compound	case	theory	Voronoi spin population of the atom [electrons]
monoclinic hafnium oxide	defect pair of a Sc dopant on a Hf site and a Ta dopant on a Hf site, charge -1, spin 1/2, about C1 symmetry, nucleus: Hf with 7 O at 2.01 to 2.27 Å, 4.01 Å from the atom with the most spin	PBEsol on HSE06 geometries	0.005